Simulation summary

revPBE run on ordered Si0.5Ge0.125Sn0.375 [P2], (001) biaxial strain, ε = -3% finished: density of states within about 0.2 eV of the Fermi level = 0.036 states/eV per atom
GGA-PBEsol run on PdNiSi2 [Pmm2], -2.25% uniaxial strain along [001], other dimensions held finished: density of states within about 0.4 eV of the Fermi level = 0.267 states/eV per atom, energy relative to the unstrained cell = 7.812 meV/atom, uniaxial stress, positive in tension = -9.111 GPa
PBE+U run on Sr2CoBi2O6 [Cmmm] finished: calculated gap between filled and empty bands at the mesh's k-points, which can be wider than the band gap (0 if under 0.1 eV) = 0.00 eV
PET-OMAD-S (machine-learned potential) run on L12 Pd3Au [Pm-3m] finished: formation energy = -0.05 eV per atom